Simulation summary

formula  symmetry  case  theory  μp at room temperature from AMSET [cm2/V·s]  AMSET thermopower at room temperature for 10¹⁹ cm⁻³ hole doping [μV/K]  maximum p-type power factor at room temperature from AMSET [μW/(cm K²)]
Li₂ThN₂  P3̄m1, no. 164  temperature: 300, carriers: holes, doping: 19  AMSET in r2SCAN  63  286  13.1